The O atom (of those within 4 Å) whose 1s level changes most at an O vacancy (charge +2) in amorphous indium zinc oxide with an atomic In:Zn ratio of 1:2 was studied in r2SCAN with a full core hole (remark: such values missed their lab check; a learned potential made the glass; some sites aren't minima in HSE06; some sites include a lasting rearrangement of the glass), where its O K-edge absorption centroid shift relative to the same atom without the defect, averaged over the 10 sites coordinated by 1 In and 3 Zn equals -0.22 eV and its shift of the O K-edge absorption centroid relative to the same atom without the defect, mean over the 5 sites bonded to 4 Zn equals -0.14 eV.
The O atom (of those within 4 Å) whose 1s level changes most at an O vacancy (charge +2) in amorphous indium gallium oxide with an atomic In:Ga ratio of 1:1 was studied in r2SCAN with half a core hole (remark: such values missed their lab check; a learned potential made the glass; some sites aren't minima in HSE06; some sites include a lasting rearrangement of the glass), where its average shift in the center of gravity of the O K-edge absorption spectrum relative to the same atom without the defect (38 sites) equals -0.09 eV, its first-moment (centroid) shift ΔE of the O K-edge absorption versus the same atom in the defect-free host, lowest of 38 sites equals -0.62 eV, its change in centroid energy of an atom's O K-edge absorption on introducing the defect, highest of 38 sites equals 0.48 eV, its 1σ spread in the O K-edge centroid shift across 38 sites equals 0.25 eV, its O K-edge absorption centroid shift relative to the same atom without the defect, averaged over the 10 sites coordinated by 2 In and 1 Ga equals -0.10 eV and its O K-edge absorption centroid shift relative to the same atom without the defect, averaged over the 3 sites coordinated by 2 In and 2 Ga equals -0.23 eV.
Within r2SCAN with a full core hole, a hydroxyl's O at interstitial H (charge +1) in amorphous indium zinc oxide with an atomic In:Zn ratio of 1:1 (remark: such values missed their lab check; a learned potential made the glass; some sites aren't minima in HSE06; some sites include a lasting rearrangement of the glass) is found to have an average shift in the center of gravity of the O K-edge absorption spectrum relative to the same atom without the defect (28 sites) of 1.03 eV, a first-moment (centroid) shift ΔE of the O K-edge absorption versus the same atom in the defect-free host, lowest of 28 sites of 0.72 eV, a change in centroid energy of an atom's O K-edge absorption on introducing the defect, highest of 28 sites of 1.65 eV, a 1σ spread in the O K-edge centroid shift across 28 sites of 0.24 eV, an O K-edge absorption centroid shift relative to the same atom without the defect, averaged over the 9 sites coordinated by 2 In and 1 Zn of 1.02 eV and a shift of the O K-edge absorption centroid relative to the same atom without the defect, mean over the 8 sites bonded to 3 In of 1.17 eV.